First-principles data

bare W(110) vs. a-HfO2 (6.7 OH/nm²), initial uptake of tetrakis(dimethylamido)hafnium after the inhibitor acetylacetone (enol) (100 Pa; a full layer wherever it stays), precursor partial pressure 10 Pa by transition-state theory on optB88-vdW//r2SCAN+rVV10 (no better than guessing on published processes) (remark: r2SCAN+rVV10 missed its lab check on sticking probabilities; first steps on ideal surfaces, not a film's selectivity; one patch of a glass that a learned potential made; the limits are for a further step that takes 1 s or no time; this approach missed its lab check on selectivity; uptake on HfO2 may be too low; uptake on W(110) may be too high) -> lower limit of log_10[R_uptake(W(110))/R_uptake(HfO2)] at 150 °C -8.2, lower limit of log_10[R_uptake(W(110))/R_uptake(HfO2)] at 250 °C -6.7, lower limit of log_10[R_uptake(W(110))/R_uptake(HfO2)] at 350 °C -5.7, orders of magnitude by which uptake on W(110) is faster than on HfO2 at 150 °C, upper limit -2.1, orders of magnitude by which uptake on W(110) is faster than on HfO2 at 250 °C, upper limit 0.9, orders of magnitude by which uptake on W(110) is faster than on HfO2 at 350 °C, upper limit 1.5